Calculated properties

| crystal | symmetry | case | functional | calculated bandgap [eV] | experiment |
|---|---|---|---|---|---|
| orthorhombic O4TiV | Pma2, no. 28 | - | HSE06 | 2.44 | - |
| TlCu3Al4O12 | Im-3 | - | HSE06 | 2.84 | - |
| wurtzite AsB | P63mc, no. 186 | - | r²SCANh | 1.80 | AsB (zincblende, F-43m): band gap = 1.82 eV |
| monoclinic IrMn11Se12 | C2/m, no. 12 | - | r²SCANh | 1.34 | - |
| SiCH2 | P3m1 | - | HSE06 | 5.02 | - |
| rhombohedral Ba7Bi2O12 | R32, no. 155 | - | HSE06 | 3.12 | - |
| orthorhombic CaO4Sc2 | Pnma, no. 62 | - | HSE06 | 5.22 | - |
| Y2Be2FeSi2O10 | P21/c | - | HSE06 | 4.07 | - |
| rhombohedral Be2MgS3 | R3m, no. 160 | - | HSE06 | 3.55 | - |
| rhombohedral KPSn | R3m, no. 160 | - | HSE06+D3 | 1.64 | - |
| La2YO3 | P-3m1 | - | r²SCAN+rVV10 | 0.00 | - |
| monoclinic In4LaNaNi4 | P2/m, no. 10 | - | PBEsol | 0.00 | - |
| NaCoMnO4 | Pmmn | - | r2SCAN | 1.46 | - |
| trigonal Cl11Li3Ti4 | P3, no. 143 | - | HSE06 | 1.45 | - |
| Cd2TeSe | P3m1 | - | HSE06 | 1.07 | - |
| Ni3Ga3Ge4 | Im-3m | - | r2SCAN | 0.00 | - |
| monoclinic STeW | Cm, no. 8 | - | r²SCAN+rVV10 | 1.02 | - |
| monoclinic F2H12Mg7 | P21/c, no. 14 | - | r2SCAN | 4.95 | - |
| triclinic CuLi11Nb4O48Te8Zr4 | P1, no. 1 | - | r²SCANh | 1.57 | - |
| orthorhombic Mg3Mo2O9 | Pnma, no. 62 | - | HSEsol | 5.26 | - |
| LiNbO2 | Cm | - | HSE06 | 1.45 | - |
| rhombohedral Ge2SiSn | R3, no. 146 | - | HSE06 | 0.29 | - |
| monoclinic Li5O30V12 | P2/m, no. 10 | - | r2SCAN | 0.00 | - |
| orthorhombic Ag8F48PoTa7 | Cmmm, no. 65 | - | HSE06 | 0.69 | - |
| triclinic Cd8GaP15 | P1, no. 1 | - | r²SCANh | 0.97 | - |
| CuHg2AlTe4 | I-4 | - | HSE06 | 1.02 | - |
| monoclinic AgGa20O48Y11 | C2, no. 5 | - | r²SCANh | 1.55 | - |
| monoclinic Ac3LaO9 | C2/m, no. 12 | no spin | HSE06 | 5.03 | - |
| monoclinic BaSe4Si2Sr4 | P21/m, no. 11 | - | r2SCAN | 1.28 | - |
| Y2AgAuO4 | P-6m2 | - | HSE06 | 3.44 | - |
| rhombohedral As3K2Th2 | R-3m, no. 166 | - | rev-vdW-DF2 | 0.00 | - |
| Nb2HgZn5 | P4/mmm | - | r²SCAN+rVV10 | 0.00 | - |